## pristine iridium (111) substrate, surface Ir atom (bonded to 9 Ir, and to Si of the adsorbate; 0.1 Å above the adsorbate-free surface's top heavy atom) beside intact adsorbed SiH3, surface concentration Γ = 0.98 nm⁻²
r2SCAN ΔSCF on r2SCAN+rVV10 geometries results
remark: its lab check passed, but had no case like this; at best metastable, as a reacted form is lower
EB(Ir 4f7/2) (EF = 0, calibrated to one experimental line): 60.41 eV
Ir 4f7/2 BE shift from the substrate signal: -0.40 eV
initial-state term of ΔEB(Ir 4f7/2) relative to the substrate line: -0.58 eV
final-state component of the Ir 4f7/2 CLS (referenced to the substrate line): 0.18 eV